Within r2SCAN+rVV10, an AlF3(01-12) [R-3c]/TiC(100) [Fm-3m] junction (remark: this method missed its lab check) is found to have a static dielectric constant κ of the film's parent bulk crystal perpendicular to the interface of 4.84 and an electronic contribution to the film material's bulk dielectric constant along the normal of 1.98. Pb(001) on Li3PO4(110) (lithiophosphate structure) was studied in r2SCAN+rVV10 (remark: this method failed a lab check: a work of adhesion's change between two substrates), where its interfacial cleavage energy equals 0.25 J m⁻², its work of adhesion (capped at twice the metal surface energy) equals 0.25 J m⁻² and its Young's contact angle equals 117 degrees. Within r2SCAN+rVV10, an AuSn(10-10) [P6_3/mmc]/CdS(110) [F-43m] junction is found to have a shortest nearest-neighbor distance across the interface of 2.53 Å and a dipole potential step across the interface of -0.57 eV. Within r2SCAN with HSE06 band edges, diamond(001) with a NiSb2 overlayer (remark: this method failed its lab check) is found to have an electron barrier height of 4.42 eV and a hole barrier height of 0.88 eV. Within r2SCAN+rVV10, the interface between Ag(111) and KBr(001) (remark: this method failed a lab check: a work of adhesion's change between two substrates) is found to have an interfacial cleavage energy of 0.38 J m⁻², a work of adhesion (capped at twice the metal surface energy) of 0.38 J m⁻² and a Young's contact angle of 134 degrees. the crystalline Ru3Al/ZrO2 interface, interfacial oxygen 4.5 nm⁻² was studied in r²SCAN (remark: a learned potential made the glass; this method failed its lab check), where its Φm,eff equals 4.599 eV. Within r²SCAN, the largely disordered AlTl/ZrO2 interface (remark: a learned potential made the glass) is found to have a work function of the metal surface exposed by separating the interface of 3.961 eV and an unrelaxed interfacial separation energy per unit area of 1.245 J m⁻². Within r2SCAN+rVV10 with HSE06 band edges, the interface between RuAl(110) and BaSO4(001) is found to have an electron barrier height of 3.83 eV. Within r2SCAN+rVV10, the interface between Ta(110) and Mg-terminated KMgF3(001) is found to have an equilibrium interface separation deq of 2.35 Å. Within r²SCAN, Ge(111) with a RhGa overlayer is found to have an interfacial energy of 0.69 J m⁻². Within r2SCAN+rVV10 with HSE06 band edges, a Sn2S3(001) [Pnma]/MgB4(100) [Pnma] junction is found to have a valence band offset ΔEv (positive if lower in MgB4) of -1.51 eV and a conduction band offset ΔEc (positive if lower in MgB4) of -0.96 eV. Si(111) with a TiSi2 overlayer, with In segregated at the interface was studied in r2SCAN with HSE06 band edges (remark: this method failed its lab check), where its electron barrier height equals 0.50 eV and its hole barrier height equals 0.62 eV.